Calculated properties

The Ca–F complex (Ca_Ga–F_i) in hexagonal GaN (net charge -2 e) was studied in r²SCAN, where its net Bader charge of one nitrogen atom located 2.1 Å from the centre of the defect equals -1.64 e, its q_Bader(N) averaged over 2 atoms 2.2 Å from the defect center equals -1.67 e, its q_Bader(Ga) averaged over 2 atoms 2.5 Å from the defect center equals 1.70 e, its q_Bader(Ga) averaged over 2 atoms 2.8 Å from the defect center equals 1.62 e, its q_Bader(N) averaged over 3 atoms 3.1 Å from the defect center equals -1.60 e and its net Bader charge of one nitrogen atom located 3.3 Å from the centre of the defect equals -1.68 e.
Within r2SCAN+rVV10, the reaction Mg-O-H* + ZnEt2 → Mg-O-ZnEt* + C2H6 (next cycle's ligand exchange; following O-H* + MgCp2 → O-Mg(C5H5)* + CpH and then O-Mg(C5H5)* + H2O → O-Mg(OH)* + CpH; the grafted Mg is bonded to two O and one OH of the surface) on α-cristobalite SiO2(101) with 4.9 single silanols per nm² (1.63 nm² cell) (remark: this method missed its lab check on barriers; other bonds change too; the starting surface has a lower form) is found to have a reaction barrier with respect to the adsorbed initial state of 0.21 eV, an energy of the transition state with respect to the infinitely separated reactants of -0.90 eV, a reverse barrier height measured from the adsorbed product state of 1.62 eV and an overall barrier for reaction and desorption, taken as the largest uphill energy difference from any earlier to any later state of 0.21 eV.
the bimolecular gas-phase insertion step GeH2 + Si(CH3)4 → CH3GeH2Si(CH3)2CH3 was studied in ωB97X-D3(BJ), where its q_Hirshfeld(Si) in the product equals 0.30 e and its q_Hirshfeld(Ge) in the product equals 0.19 e.
Within r²SCAN, a Ga atom (bonded to 5 O; 2.73 Å from the defect) at interstitial H (charge -1; as a hydroxyl; nearest metals Ga at 2.3 Å, Ga at 2.7 Å, Ga at 2.7 Å, Ga at 2.7 Å and In at 2.8 Å) in amorphous In-Ga mixed oxide with a molar In-to-Ga ratio of 1:5 (remark: such values missed their lab check; a learned potential made the glass; metals trap two of the electrons, and in HSE06 such forms are almost never as stable as charge +1; includes a lasting rearrangement of the glass) is found to have a gallium-71 quadrupolar coupling C_Q of -13.3 MHz and a quadrupole asymmetry parameter η of 0.78.
Within RPBE//rev-vdW-DF2, the bond scission of adsorbed CH3O that gives CH3* and O* on iridium (100) (remark: not checked against measurements) is found to have an energy of reaction with all species adsorbed separately of -0.10 eV.
Within DD-PBE0 on HSE06 geometries, the Sn–N complex (Sn_Hf–N_i) in monoclinic HfO2 (space group P21/c) (charge 0, spin 1/2, about C1 symmetry, nucleus: N with 1 O at 1.32 Å, 1 Sn at 2.09 Å and 2 Hf at 2.25 to 2.41 Å, part of the defect and with the most spin) (remark: the sign means little, as η is near 1) is found to have a ¹⁴N nuclear quadrupole coupling constant of 3.92 MHz.
Within B3LYP-D4/C-PCM, the third transition state for cleavage of the Si-Ge bond of SiH(GeH3)2-GeH3, a cluster model of SiGe, by OH⁻ in the presence of N(CH3)4⁺ in aqueous solution (3 further explicit waters, etchant at 1 mol/L, its parts already together, associative path; at this point: H transfer) is found to have a length of the Si–Ge bond to the leaving group of 4.150 Å and an imaginary frequency (absolute value) of 1384 cm-1.
An In atom (bonded to 6 O; 3.14 Å from the defect) at an O vacancy (charge +2; the missing O was bonded to 1 In and 2 Ga; nearest metals Ga at 1.8 Å, Ga at 2.3 Å, In at 2.5 Å, In at 3.1 Å and In at 3.4 Å) in amorphous In-Ga mixed oxide with a molar In-to-Ga ratio of 1:1 was studied in HSE06 on r2SCAN geometries (remark: such values missed their lab check, which had only other elements; a learned potential made the glass), where its ¹¹⁵In NMR quadrupolar coupling parameter C_Q equals -258 MHz.
Within ωB97M-V//ωB97X-D3(BJ), the gas-phase ion-pair formation e⁻ + PdCl2(tmeda) → PdCl2⁻ + tmeda⁺ + e⁻ (tmeda: tetramethylethylenediamine) (remark: not checked against measurements) is found to have a thermodynamic threshold (T = 0 K) of 6.15 eV.
Within DD-RSH-CAM + a hydrogenic model with r2SCAN's band mass, a substitutional Te impurity at the Sb site in Al4Sb3As (space group P-43m) (ordered phase of the alloy) (remark: spin-orbit coupling matters here, and is left out; this method missed its lab check) is found to have a (0/1+) defect level above the top of the valence band of 1.45 eV and a (0/1+) defect level below the bottom of the conduction band of 0.02 eV.
Within HSE06 on r2SCAN geometries, a Zn atom (bonded to 4 O at 1.91 to 2.02 Å) in amorphous multicomponent oxide with In, Ga and Zn cations in a mole ratio of 5:1:3 (quenched sample no. 5, free of defects) (remark: such values missed their lab check; a learned potential made the glass) is found to have a C_Q(⁶⁷Zn) of 10.4 MHz.
A Ga atom (bonded to 4 O; to 5 O without the defect; 2.88 Å from the defect) at interstitial H (charge -1; as a hydroxyl; nearest metals Zn at 2.4 Å, Ga at 2.5 Å, In at 2.6 Å, Zn at 2.7 Å and Zn at 2.7 Å) in amorphous In-Ga-Zn oxide (In:Ga:Zn = 1:4:1) was studied in r²SCAN (remark: such values missed their lab check; a learned potential made the glass; it may ionize in a larger cell; metals trap two of the electrons, and in HSE06 such forms are almost never as stable as charge +1), where its gallium-71 quadrupolar coupling C_Q equals -29.3 MHz and its quadrupole asymmetry parameter η equals 0.07.
Within DFT-LDA, HfO2:Sc (Pca2₁, 12.5% cation-site substitution, 3.12% of O sites vacant for charge balance) (Hf28Sc4O62 SQS (one configuration), (001) film strained biaxially by 0%, collective polarization reversal with role reversal of polar and spacer layers) (remark: not checked against measurements) is found to have a ΔEsw (switching barrier) of 61.0 meV per formula unit, an end-point energy difference of the switching path (final minus initial) at fixed dopant arrangement of 32.8 meV per formula unit and a ferroelectric polarization Ps along c, half of the total reversal 2P_s of 47.3 μC/cm².
the aqueous cleavage of the Si-N bond of Si(OSiH3)2(NH2)-NHSiH3 (a cluster model of silicon oxynitride) by HO2⁻ (keeping its O-O bond) (explicit solvation by 3 further H2O, 1 mol dm⁻³ etchant, by an associative mechanism) was studied in LC-ωPBE-D3(BJ)/SMD//B3LYP-D4 (remark: this method missed its lab check; probably overstates the barrier, as another protonated group would leave first; ωB97M-V's Si-N barriers are far below those from measured etch rates), where its effective activation Gibbs energy at 25 °C (maximum rise above the lowest preceding minimum, reactants and off-path minima included) equals 44.7 kJ mol⁻¹ and its log₁₀(k_TST/s⁻¹) per bond (25 °C, [etchant] = 1 M) equals 5.0.
Within r2SCAN + T-matrix and Boltzmann transport, Rh on Si's site in diamond cubic Si (space group Fd-3m) (neutral, 1 unpaired electron, 1e20 defects/cm³) (remark: this method missed its lab check; leaves out scattering by the defect's spin or reorientation; rough, as its electronic state depends on the k-points) is found to have a relative reduction in κph (300 K) of 71 % and a 1/κ_defective − 1/κ_pristine at room temperature of 15 m K/kW.
Within rev-vdW-DF2, the band of the antisymmetric C-H stretch of CH3 bonded to In (4 modes per cell) at the reacting site after the step InMe3 → InMe2* + Me* on ruthenium(0001) carrying a quarter monolayer of oxygen in hcp hollows, (2×2) (cell covering 1.0 square nanometres) (remark: not checked against measurements; the product may have lower forms) is found to have an infrared intensity I⊥ (per cell, field perpendicular to the surface plane) of 4.6 km/mol.
inward diffusion of O at the Co/Si-terminated CoSi2(110) surface (1.2 O atoms/nm², from its most stable site on the surface to that up to 2.15 Å deep) was studied in RPBE on rescaled rev-vdW-DF2 geometries (remark: not checked against measurements; a lower route may have been missed), where its overall barrier height excluding zero-point energy equals 3.48 eV.
Within PBEsol on rescaled r2SCAN geometries, the bound S–vacancy pair, with the vacancy on the Si site, in TiSi2 (space group Fddd) (remark: not checked against measurements; the lowest interstitial has a host atom off its site, which may take a high barrier to reach) is found to have a log10 of the vacancy concentration per host atom required to trap 50% of the S at 400 °C of -40.6 and a log10 of the vacancy concentration per host atom required to trap 50% of the S at 800 °C of -25.3.
Cs adatom on a free-standing 1T-PtSe2 monolayer with a nearest-neighbour Se divacancy across the layer, one vacancy in the top and one in the bottom face was studied in HSE06+rVV10 on r2SCAN+rVV10 geometries (remark: the same calculation in r2SCAN+rVV10 missed its lab check), where its depth of the deepest binding site below the free-atom energy (positive if bound) equals 3.51 eV, its energy at the penetration transition state, referenced to the free atom equals -0.14 eV, its energy change from an adatom on the pristine sheet to the most stable site equals -1.37 eV and its energy at the through-sheet saddle point with respect to an adatom on the defect-free sheet equals 2.00 eV.
Within r2SCAN with HSE06 band edges, a substitutional Sb impurity at the Ba site in rhombohedral TiBaO3 (atoms exchanged with reservoirs of the pure elements) (remark: not checked against measurements) is found to have a defect formation energy E^f for a mid-gap Fermi level of 4.43 eV and a stable charge state q at midgap EF of 1 e.
the reaction Al(CH3CH(CH2)CH3)2(Me-amd)* → Al(CH3CH(CH2)CH3)(Me-amd)* + CH3CH(CH2)CH3* on Al-terminated Ni2Al3(10-11) (Me-amd: N,N'-dimethylacetamidinate) was studied in harmonic transition-state theory on optB88-vdW//rev-vdW-DF2 (remark: the same calculation in rev-vdW-DF2 missed its lab check on barriers; the barrier may be too low, as DFT didn't follow the whole path), where its 200 °C forward rate constant, log10(k/s⁻¹) equals 7.1, its 300 °C forward rate constant, log10(k/s⁻¹) equals 8.1, its 400 °C forward rate constant, log10(k/s⁻¹) equals 8.7, its log₁₀(k_−1/s⁻¹), reverse step, per site with θ = 1 for each reacting adsorbate, T = 300 °C equals -1.4 and its reactive sticking coefficient at 300 °C (log10) equals 0.0.
Within HSE, interstitial C near the SiO2/4H-SiC interfaces on both polar faces (model 3) (a-SiO2 on 4H-SiC(0001), Si face, interface 1, 4.8 Å into the SiO2, neighbours 1 O, 1 Si at q = +2, 1 O, 2 Si at q = -2) (remark: one site in one model; one charge is only metastable; includes a wider rearrangement of the stack; the defect moves or rebonds away from this site; its depth differs with its charge; this method missed its lab check) is found to have a thermodynamic transition level ε(+1/0) relative to the 4H-SiC valence band maximum of -0.09 eV, an ε(+1/0) relative to the conduction band minimum of 4H-SiC, measured downward of 3.22 eV, an E(+1/0) − EV, with EV of amorphous SiO2 of 2.57 eV, a depth of the (+1/0) defect level below the conduction band edge of amorphous SiO2 of 4.90 eV, a thermodynamic transition level ε(0/-1) relative to the 4H-SiC valence band maximum of 3.41 eV and an ε(0/-1) relative to the conduction band minimum of 4H-SiC, measured downward of -0.27 eV.
Within ωB97M-V/SMD//B3LYP-D4, the aqueous cleavage of the Zn-O bond of Zn(OH)(H2O)2-OSn(OH)3 (a cluster model of an oxide of In, Ga, Zn or Sn, such as IGZO or ITO) by H3PO4 (3 further explicit waters, etchant at 1 mol/L, a path on which the metal first binds the new group) (remark: this method missed its lab check; the metal has fewer neighbors than in many solids, so may react far more easily than its film; the metal may hold too few waters; ωB97M-V's barriers on metals are below measured ones; forms with a further bridge, which can be much lower, were left out) is found to have a gas-phase electronic contribution to ΔG‡ at 25 °C of 72.7 kJ mol⁻¹, an implicit-solvent correction to the activation free energy at 25 °C of -47.9 kJ mol⁻¹, a ZPE contribution to ΔG‡ at 25 °C of -5.5 kJ mol⁻¹, a ΔH_therm contribution to ΔG‡(25 °C) of -0.4 kJ mol⁻¹ and an entropy term (-TΔS) of the free energy barrier at 25 °C of -2.3 kJ mol⁻¹.
Within r2SCAN+rVV10, a neutral Be atom on Ga's site in GaSb(110) clean surface (cell cross-section 1.58 nm² parallel to the surface) (remark: this method missed its lab check) is found to have a segregation energy from the sixth atomic layer to the top atomic layer, negative if favourable of 0.28 eV, a 6th-to-2nd-layer segregation energy, negative when segregation is favoured of 0.13 eV, an energy change on moving the atom from the sixth layer to the third layer of 0.01 eV and a segregation energy from the sixth to the fourth atomic layer, negative if favourable of -0.01 eV.
interstitial H in non-crystalline In-Hf oxide of metal ratio In:Hf = 5:1 (+1 charge, hydroxyl H on an O linked to In at 2.27, 2.28, 2.32 Å, next O at 1.87 Å from H) was studied in r²SCAN (remark: a learned potential made the glass; this method's wavenumbers just missed their lab check), where its ω(O-H), harmonic stretch equals 3406 cm-1, its R_O-H equals 0.982 Å and its QTAIM charge of H equals 0.59 e.
the Al(001)/P4mm-PbZr0.5Ti0.5O3(001)/Al(001) junction in short circuit (16 cation planes thick, ending in (Zr,Ti)O2 below and PbO above, ordered alloy, fcc Al strained to fit the film, abrupt single-domain model, polarized toward the top interface, at the interface that the polarization points toward) was studied in r2SCAN+rVV10 (remark: not checked against measurements; an electrode reconstructed), where its areal density of O(film)–Al(electrode) contacts equals 3.1 per nm², its shortest O(film)–Al(electrode) distance equals 1.78 Å, its average contact length d_avg from oxygen in the film to aluminum in the electrode equals 1.78 Å, its areal density of Pb(film)–Al(electrode) contacts equals 25.2 per nm², its shortest Pb(film)–Al(electrode) distance equals 3.01 Å and its average contact length d_avg from lead in the film to aluminum in the electrode equals 3.06 Å.
Within r2SCAN+rVV10//rev-vdW-DF2, the reaction MoHCp2* → MoCp2* + H* on Si-terminated Mo5Si3(110) (remark: this method puts whole depositions too far uphill) is found to have an energy of reaction with all species adsorbed separately of -0.57 eV.
Within LAK on r2SCAN geometries, a Ga atom (neighbours O at 1.81, 1.83, 1.90 and 1.98 Å; nearest metal Ga at 3.16 Å; 3.32 Å from the defect) at an O vacancy (charge +2; the missing O was bonded to 3 Ga; nearest metals Ga at 1.8 Å, Ga at 2.4 Å, Ga at 2.6 Å, Ga at 2.9 Å and Ga at 3.3 Å) in amorphous Ga-Zn mixed oxide with a molar Ga-to-Zn ratio of 5:1 (remark: such values missed their lab check; a learned potential made the glass; includes a lasting rearrangement of the glass) is found to have a gallium-71 quadrupolar coupling C_Q of 19.1 MHz and a quadrupole asymmetry parameter η of 0.82.
Within DD-PBE0 on HSE06 geometries, Al on Si's site next to Si on Hf's site in HfSiO4 (space group I41/amd) (charge -2, spin 1/2, about C1 symmetry, nucleus: Si with 3 O at 1.67 to 1.77 Å, part of the defect and with the most spin) is found to have an integrated spin magnetization in the atom's Voronoi volume of 0.626 electrons.
Within ωB97M-V//ωB97X-D3(BJ), the gas-phase dissociation AsH(NEtMe)2⁻ → AsH(NEtMe)⁻ + NEtMe (remark: not checked against measurements; the ion is at best metastable) is found to have an E_diss at 0 K of 0.77 eV.
The etch step (*N)2(*NH)SiF + HF(g) + HF(g) → (*N)(*NH)SiF2 + *NH + HF(g) (HF breaking the Si-N back bond (to *N), with a second HF as the proton's relay) on Si3N4(0001) (β phase) covered by NH2 at 6.0 per nm² and NH at 6.0 per nm² (simulation cell with a 1.50 nm² cross-section parallel to the surface) was studied in HSE06-D3(BJ)//r2SCAN+rVV10 (remark: r2SCAN+rVV10 missed its lab check on barriers; a barrierless path may exist; a higher saddle may lie on the way; the saddle covers only part of the step), where its energy barrier from the adsorbed state equals 1.69 eV, its ETS relative to the separated reactants equals 0.11 eV and its activation energy of the reverse reaction, measured from the adsorbed products equals 0.23 eV.
A free-standing 0.71 nm thick (111) film of Au (space group Fm-3m) (3 atomic layers, with 6.8 N atoms/nm² adsorbed in an ordered layer on the top face) was studied in RPBE on rescaled r2SCAN geometries (remark: this method missed its lab check on elements' work functions), where its WF (avg. of top and bottom faces) equals 5.43 eV.